| Crystal | Symmetry | Theory | Result |
|---|---|---|---|
| In2AuCuS4 | Fmm2, No. 42 | r²SCAN | rms displacement along one axis at 298 K (Cu) 0.142 Å; rms displacement along one axis at 298 K (Au) 0.136 Å; rms displacement along one axis at 298 K (In) 0.116 Å; rms displacement along one axis at 298 K (S) 0.113 Å |
| MgSb2F12 | C2, No. 5 | r²SCAN+rVV10 | rms displacement along one axis at 298 K (Mg) 0.097 Å; rms displacement along one axis at 298 K (Sb) 0.091 Å; rms displacement along one axis at 298 K (F) 0.122 Å |
| CdCu2GeTe3S | Cm, No. 8 | r²SCAN+rVV10 | rms displacement along one axis at 298 K (Cu) 0.134 Å; rms displacement along one axis at 298 K (Cd) 0.132 Å; rms displacement along one axis at 298 K (Ge) 0.100 Å; rms displacement along one axis at 298 K (Te) 0.107 Å; rms displacement along one axis at 298 K (S) 0.106 Å |
| TaInMg2O6 | R3, No. 146 | r²SCAN | rms displacement along one axis at 298 K (Mg) 0.073 Å; rms displacement along one axis at 298 K (In) 0.062 Å; rms displacement along one axis at 298 K (Ta) 0.054 Å; rms displacement along one axis at 298 K (O) 0.072 Å |
| GaPSe3S | P1 | r²SCAN+rVV10 | rms displacement along one axis at 298 K (Ga) 0.107 Å; rms displacement along one axis at 298 K (P) 0.096 Å; rms displacement along one axis at 298 K (Se) 0.116 Å; rms displacement along one axis at 298 K (S) 0.116 Å |
| ZrAsO4 | Cm, No. 8 | r²SCAN | rms displacement along one axis at 298 K (Zr) 0.072 Å; rms displacement along one axis at 298 K (As) 0.074 Å; rms displacement along one axis at 298 K (O) 0.105 Å |
| MgCu2SiTeSe3 | Cm, No. 8 | r²SCAN | rms displacement along one axis at 298 K (Cu) 0.135 Å; rms displacement along one axis at 298 K (Mg) 0.126 Å; rms displacement along one axis at 298 K (Si) 0.094 Å; rms displacement along one axis at 298 K (Te) 0.104 Å; rms displacement along one axis at 298 K (Se) 0.102 Å |
| AgBS2 | P21, No. 4 | r²SCAN | rms displacement along one axis at 298 K (Ag) 0.187 Å; rms displacement along one axis at 298 K (B) 0.120 Å; rms displacement along one axis at 298 K (S) 0.139 Å |
| AlInCa2Se5 | Cmc21, No. 36 | r²SCAN+rVV10 | rms displacement along one axis at 298 K (Ca) 0.128 Å; rms displacement along one axis at 298 K (In) 0.111 Å; rms displacement along one axis at 298 K (Al) 0.103 Å; rms displacement along one axis at 298 K (Se) 0.108 Å |
| Zn2MgO3 | Cc, No. 9 | r²SCAN | rms displacement along one axis at 298 K (Mg) 0.080 Å; rms displacement along one axis at 298 K (Zn) 0.084 Å; rms displacement along one axis at 298 K (O) 0.082 Å |
| SrCl2·6H2O | P321 | r²SCAN+rVV10 | rms displacement along one axis at 298 K (Sr) 0.120 Å; rms displacement along one axis at 298 K (O) 0.155 Å; rms displacement along one axis at 298 K (H) 0.208 Å; rms displacement along one axis at 298 K (Cl) 0.154 Å |
| Zr(PO4)F | C2/c | r²SCAN | rms displacement along one axis at 298 K (Zr) 0.078 Å; rms displacement along one axis at 298 K (P) 0.080 Å; rms displacement along one axis at 298 K (O) 0.108 Å; rms displacement along one axis at 298 K (F) 0.113 Å |
| AuGeP | C2, No. 5 | r²SCAN | rms displacement along one axis at 298 K (Au) 0.076 Å; rms displacement along one axis at 298 K (Ge) 0.078 Å; rms displacement along one axis at 298 K (P) 0.075 Å |
| AuAg5F8 | I-4, No. 82 | r²SCAN | rms displacement along one axis at 298 K (Ag) 0.174 Å; rms displacement along one axis at 298 K (Au) 0.126 Å; rms displacement along one axis at 298 K (F) 0.168 Å |
| HgMg2Se3 | Cc, No. 9 | r²SCAN+rVV10 | rms displacement along one axis at 298 K (Mg) 0.133 Å; rms displacement along one axis at 298 K (Hg) 0.174 Å; rms displacement along one axis at 298 K (Se) 0.127 Å |
| NbTaMgO6 | P21212, No. 18 | r²SCAN | rms displacement along one axis at 298 K (Mg) 0.074 Å; rms displacement along one axis at 298 K (Ta) 0.057 Å; rms displacement along one axis at 298 K (Nb) 0.058 Å; rms displacement along one axis at 298 K (O) 0.074 Å |